Relaxed structures from a DFT study of these cases:
- the reaction Zr* + Hdmae(g) → Zr(dmae)* + H* (on O) (dmae = 2-dimethylaminoethoxide) at a top Zr atom (originally bonded to 6 O) on bare monoclinic ZrO2(-111)
- a top Zr atom (originally bonded to 6 O) carrying 1 dmae (the surface has 1 H on its O atoms; dmae = 2-dimethylaminoethoxide) on bare monoclinic ZrO2(-111)

They can include metastable forms and reference structures, such as a clean host or a free molecule. Learned potentials proposed many of the starting structures, and made any amorphous part.

A slab (C4H11NO73Zr36), relaxed in r2SCAN+rVV10 with the first 36 atoms held:
125
Lattice="11.9703 0 0 -4.9808 11.1149 0 0 0 27.5" pbc="T T F"
O 8.003 3.232 6
O 2.352 6.937 6
O -3.298 10.642 6
O 10.682 0.442 6.446
O 5.031 4.147 6.446
O -0.619 7.852 6.446
O 4.436 0.532 6.537
O -1.214 4.237 6.537
O 5.106 7.942 6.537
O 8.232 0.659 6.926
Zr 9.528 2.347 6.899
O 2.582 4.364 6.926
Zr 3.877 6.052 6.899
O -3.069 8.069 6.926
Zr -1.773 9.757 6.899
O 1.8 2.027 7.142
O 8.12 5.732 7.142
O 2.47 9.437 7.142
Zr 3.832 2.599 7.155
Zr -1.819 6.304 7.155
Zr 4.501 10.009 7.155
Zr 6.307 0.128 7.431
Zr 0.589 0.353 7.428
Zr 0.657 3.833 7.431
Zr 6.909 4.058 7.428
Zr 6.976 7.538 7.431
Zr 1.258 7.763 7.428
O 5.876 2.143 7.948
O 0.226 5.848 7.948
O 6.546 9.553 7.948
O -0.562 2.257 8.149
O 5.758 5.962 8.149
O 0.108 9.667 8.149
O 8.593 3.098 8.498
O 2.943 6.803 8.498
O -2.708 10.508 8.498
O 3.766 2.957 9.14
O -1.876 6.651 9.134
O 4.448 10.37 9.134
O 6.695 0.222 9.508
O 1.045 3.913 9.524
O 7.364 7.628 9.51
O 0.25 0.316 9.736
O 6.559 4.012 9.741
O 0.903 7.712 9.739
Zr 5.537 2.076 10.035
Zr 6.211 9.475 10.043
Zr -0.083 5.771 10.057
O 4.251 0.465 10.184
O -1.388 4.169 10.231
O 4.921 7.887 10.199
Zr -0.287 2.302 10.323
Zr 6.035 6.013 10.322
Zr 0.395 9.703 10.286
Zr 8.614 3.618 10.514
Zr 2.957 7.301 10.521
Zr -2.675 11.002 10.49
O 9.738 1.731 10.602
O 4.091 5.422 10.585
O -1.555 9.125 10.616
Zr 8.45 0.135 10.741
Zr -2.859 7.526 10.742
Zr 2.794 3.868 10.785
O 1.787 1.881 11.083
O 8.084 5.598 11.078
O 2.453 9.306 11.053
O 7.304 1.994 11.293
O 1.653 5.688 11.313
O -4.004 9.4 11.291
O -1.124 6.605 11.644
O 5.262 10.383 11.65
O 4.554 2.916 11.654
O 6.04 6.52 12.346
O 0.446 10.258 12.3
O -0.243 2.734 12.405
O 3.292 7.36 12.618
O -2.393 11.054 12.639
O 8.958 3.642 12.666
O 8.129 0.05 12.832
O -3.189 7.478 12.841
O 2.431 3.736 12.885
Zr 1.541 1.767 13.25
Zr 2.138 9.229 13.328
Zr 7.713 2.049 13.366
Zr 7.679 5.591 13.384
O 0.843 7.6 13.429
Zr -3.635 9.463 13.374
Zr 2.098 5.816 13.514
Zr 4.554 3.25 13.622
Zr -1.134 7.03 13.596
Zr 5.212 10.714 13.623
O 6.597 3.838 13.654
O 0.273 0.182 13.765
O 5.818 1.491 13.946
Zr -1.274 3.641 13.936
O 6.426 8.942 13.882
Zr -0.478 10.922 13.921
O 0.117 5.247 13.951
O 4.134 5.202 14.013
Zr 5.008 7.23 14.024
O 9.577 1.657 14.279
O -2.365 5.495 14.32
O -1.745 9.072 14.269
O 3.998 9.235 14.343
O 3.316 1.696 14.372
O 1.022 9.982 14.806
O 0.471 2.666 14.884
O 6.638 6.384 14.852
O 2.917 6.871 15.229
H 2.478 7.623 15.645
C 0.566 2.346 16.249
H 0.964 1.333 16.39
H 8.583 2.666 16.418
N -1.522 3.631 16.386
H 8.51 4.453 16.415
H 10.557 1.567 16.523
H 0.114 4.955 16.602
H 1.262 3.036 16.745
H -1.489 5.706 16.658
C 9.036 3.58 16.803
C -0.822 2.419 16.86
C -0.905 4.839 16.965
H 8.958 3.575 17.897
H -0.773 2.409 17.958
H -0.903 4.775 18.06

A slab (C4H11NO73Zr36), relaxed in r2SCAN+rVV10 with the first 36 atoms held:
125
Lattice="11.9703 0 0 -4.9808 11.1149 0 0 0 27.5" pbc="T T F"
O 8.003 3.232 6
O 2.352 6.937 6
O -3.298 10.642 6
O 10.682 0.442 6.446
O 5.031 4.147 6.446
O -0.619 7.852 6.446
O 4.436 0.532 6.537
O -1.214 4.237 6.537
O 5.106 7.942 6.537
O 8.232 0.659 6.926
Zr 9.528 2.347 6.899
O 2.582 4.364 6.926
Zr 3.877 6.052 6.899
O -3.069 8.069 6.926
Zr -1.773 9.757 6.899
O 1.8 2.027 7.142
O 8.12 5.732 7.142
O 2.47 9.437 7.142
Zr 3.832 2.599 7.155
Zr -1.819 6.304 7.155
Zr 4.501 10.009 7.155
Zr 6.307 0.128 7.431
Zr 0.589 0.353 7.428
Zr 0.657 3.833 7.431
Zr 6.909 4.058 7.428
Zr 6.976 7.538 7.431
Zr 1.258 7.763 7.428
O 5.876 2.143 7.948
O 0.226 5.848 7.948
O 6.546 9.553 7.948
O -0.562 2.257 8.149
O 5.758 5.962 8.149
O 0.108 9.667 8.149
O 8.593 3.098 8.498
O 2.943 6.803 8.498
O -2.708 10.508 8.498
O 3.766 2.957 9.14
O -1.876 6.65 9.135
O 4.448 10.37 9.134
O 6.694 0.222 9.507
O 1.045 3.913 9.524
O 7.364 7.628 9.51
O 0.25 0.316 9.737
O 6.559 4.012 9.741
O 0.903 7.712 9.74
Zr 5.537 2.076 10.035
Zr 6.211 9.475 10.043
Zr -0.084 5.771 10.057
O 4.25 0.465 10.185
O -1.388 4.169 10.231
O 4.922 7.887 10.2
Zr -0.287 2.302 10.324
Zr 6.035 6.013 10.322
Zr 0.395 9.703 10.286
Zr 8.614 3.618 10.514
Zr 2.957 7.301 10.521
Zr -2.676 11.002 10.49
O 9.738 1.731 10.603
O 4.09 5.422 10.584
O -1.556 9.125 10.615
Zr 8.451 0.135 10.74
Zr -2.858 7.526 10.743
Zr 2.794 3.867 10.785
O 1.787 1.881 11.084
O 8.085 5.598 11.077
O 2.453 9.306 11.052
O 7.304 1.994 11.293
O 1.652 5.689 11.316
O -4.005 9.399 11.292
O -1.123 6.606 11.645
O 5.262 10.383 11.649
O 4.553 2.915 11.653
O 6.04 6.518 12.346
O 0.444 10.255 12.3
O -0.244 2.733 12.405
O 3.291 7.36 12.617
O -2.394 11.054 12.639
O 8.958 3.642 12.666
O 8.128 0.05 12.831
O -3.189 7.477 12.842
O 2.43 3.736 12.886
Zr 1.54 1.766 13.251
Zr 2.138 9.229 13.327
Zr 7.712 2.048 13.365
Zr 7.678 5.59 13.384
O 0.845 7.599 13.435
Zr -3.636 9.462 13.374
Zr 2.098 5.815 13.513
Zr 4.553 3.249 13.622
Zr -1.134 7.028 13.598
Zr 5.212 10.714 13.623
O 6.596 3.837 13.654
O 0.273 0.182 13.766
O 5.817 1.49 13.944
Zr -1.275 3.641 13.936
O 6.425 8.941 13.881
Zr -0.478 10.921 13.921
O 0.117 5.246 13.954
O 4.133 5.2 14.012
Zr 5.007 7.229 14.025
O 9.577 1.655 14.277
O -2.365 5.495 14.321
O -1.745 9.071 14.27
O 3.997 9.236 14.343
O 3.315 1.695 14.373
O 1.022 9.982 14.806
O 0.468 2.665 14.886
O 6.637 6.383 14.852
O 2.932 6.876 15.227
H 2.5 7.633 15.639
C 0.557 2.343 16.251
H 0.958 1.331 16.391
H 8.573 2.647 16.408
N -1.537 3.62 16.385
H 8.492 4.434 16.405
H 10.55 1.557 16.516
H 0.091 4.952 16.615
H -1.517 5.693 16.67
H 1.249 3.034 16.751
C 9.02 3.563 16.795
C -0.833 2.409 16.857
C -0.929 4.828 16.973
H 8.937 3.557 17.889
H -0.787 2.396 17.955
H -0.931 4.756 18.068
